Calculated properties

| Crystal | System | Theory | Remark | Result |
|---|---|---|---|---|
| normal Si–O bond near the SiO2/SiC interface on the polar faces of the 4H polytype, in interface model 4 | 1.4 Å into the amorphous SiO2 from interface 1, the Si face, (0001), of 4H-SiC against SiO2, total charge 0, reaction: Si-O + H2O → Si-OH + H-O | HSE | one path at one site in one model; not checked against measurements | forward barrier 1.51 eV; reverse barrier 0.64 eV; reaction energy (final less initial state) 0.88 eV |
| gaseous AlHPh | name: hydrido(phenyl)aluminium | binary-encounter-Bethe (BEB) theory on G0W0 levels//ωB97X-D3(BJ) | this method missed its lab check | peak total electron-impact ionization cross section 18.2 Å² |